Calculated properties

PtGe$_{2}$ [Pnnm] / HSE / bulk modulus 134 GPa
L1₁-ordered PtCu / LDA / bulk modulus 254 GPa
YHfPt$_{2}$ [P4/mmm] / MACE-MPA-0 (machine-learned potential) / bulk modulus 120 GPa
Zr$_{2}$CrRh [Cmmm] / MACE-MPA-0 (machine-learned potential) / bulk modulus 124 GPa